r²SCAN run on FeLi2CsF6 (Immm) finished: energy of formation = -2.92 eV per atom
rev-vdW-DF2 run on SrPbO2 (Fdd2) finished: net moment = 0.00 μB per atom